{"formula": "amorphous ternary oxide containing indium and gallium in a mole ratio of 2 to 1", "case": "In atom (bonded to 6 O; 2.40 Å from the defect) at interstitial H (charge +1; as a hydroxyl; nearest metals In at 2.4 Å, In at 2.4 Å, In at 2.7 Å, Ga at 2.7 Å and Ga at 2.9 Å)", "xc": "LAK on r²SCAN geometries", "remark": "such values missed their lab check, which had only other elements; a learned potential made the glass", "quadrupole coupling constant C_Q of ¹¹⁵In [MHz]": 205}